{"compound": "alpha-cristobalite SiO2 (101) surface, single silanol coverage 4.9 /nm²", "system": "reaction O-Co(C5H5)* + H2 → O-CoH* + CpH (co-reactant's ligand exchange; following O-H* + CoCp2 → O-Co(C5H5)* + CpH; the grafted Co is bonded to one O and one OH of the surface), A = 1.63 nm² per surface cell", "method": "r²SCAN+rVV10", "remark": "the reference surface isn't in its lowest form", "R(H-C) in the transition-state geometry, new bond [Å]": 1.47, "R(Co-H) in the transition-state geometry, new bond [Å]": 1.46, "d(H–H) at the TS (bond cleaved) [Å]": 1.98, "length of the shortest of 5 scissile Co–C bonds in the TS geometry [Å]": 2.03, "TS bond length r(Co–C), longest of 5 bonds broken in the reaction [Å]": 2.16, "lower bound on the imaginary frequency of the transition state [cm⁻¹]": 638}
{"compound": "MgO", "system": "Na_Mg–B_Mg, charge -1, Cs symmetry, local vibrational mode: the 3rd highest of 3", "method": "PBEsol at r²SCAN's lattice", "remark": "its lab check passed, but had no case like this; may lie within the host's longitudinal optical band", "harmonic frequency ω [cm⁻¹]": 762}
{"compound": "the gas-phase ligand exchange BHBr2 + SiH4 → BH2Br + SiH3Br", "method": "PW6B95-D3(BJ)//ωB97X-D3(BJ)", "remark": "not checked against measurements", "ΔH_rxn at 298 K [kJ/mol]": -5.4}
{"compound": "a-InGaO (In:Ga = 1:5)", "system": "O atom (of a hydroxyl; neighbours Ga at 1.91 Å (which has 5 O), Ga at 1.96 Å (5 O); H at 0.986 Å; 0.99 Å from the defect) at interstitial H (charge -1; as a hydroxyl; nearest metals Ga at 2.4 Å, Ga at 2.5 Å, Ga at 2.5 Å, Ga at 2.7 Å and Ga at 2.8 Å)", "method": "r2SCAN", "remark": "such values missed their lab check; a learned potential made the glass; metals trap two of the electrons, and in HSE06 such forms are almost never as stable as charge +1", "nuclear quadrupole coupling constant C_Q of ¹⁷O [MHz]": 6.70, "electric field gradient asymmetry parameter": 0.53}
{"compound": "bixbyite Y2O3", "system": "N_O–Ge_Y, most stable geometry for each charge state", "method": "r2SCAN", "remark": "not checked against measurements", "min eig(P_ij), elastic dipole tensor, q = -2, E_F − E_VBM = 0 (positive for expansion) [eV]": 7.9, "intermediate principal value of the force dipole tensor (elastic dipole, positive for dilation of the crystal) in the -2 charge state, E_F at the valence band top [eV]": 8.9, "P_max(q = -2, E_F = E_VBM), largest eigenvalue of the elastic dipole tensor (positive = expansion) [eV]": 14.0}
{"compound": "the reaction Si3H8* → SiH3SiHSiH3* + H* on Si-terminated NbSi2(10-12) precovered with 9.1 Cl per nm²", "system": "1.53 nm² cell", "method": "harmonic transition-state theory on rev-vdW-DF2", "remark": "this method missed its lab check on clean surfaces' barriers; the surface itself rearranges; the layer rearranges into a lower form than its reference; the layer rearranges into a higher form than its reference, and a lower one may exist; the layer has a lower arrangement that the search missed; the barrier may be too high, as the path starts above the reactants' lowest state; the search may have missed a lower arrangement of the layer; may include a further rebuilding of the surface", "log10(k_rev/s⁻¹) at 300 °C, per site at unit coverages": -4.0}
{"compound": "a-GaZnO (Ga:Zn = 1:5)", "system": "O atom (bonded to 1 Ga and 2 Zn; 2.87 Å from the defect) at an O vacancy holding one H (charge -1; as H on metal; the missing O was bonded to 1 Ga and 3 Zn; nearest metals Zn at 1.6 Å, Zn at 2.2 Å, Zn at 2.2 Å, Ga at 2.3 Å and Zn at 3.3 Å)", "method": "HSE06 on r²SCAN geometries", "remark": "such values missed their lab check; a learned potential made the glass; it may ionize in a larger cell; metals trap two of the electrons, and in HSE06 such forms are almost never as stable as charge +1", "nuclear quadrupole coupling constant C_Q of ¹⁷O [MHz]": 4.99}
{"compound": "magnesium interstitial in amorphous NbN", "system": "inserted into the largest voids, then relaxed, average over sites", "method": "RPBE on r²SCAN geometries", "remark": "not checked against measurements; a learned potential made the glass; an estimate, as the glass settled further at some sites; the glass settled further at some sites", "formation energy in the Mg-rich limit (bulk Mg reference) [eV]": 0.28}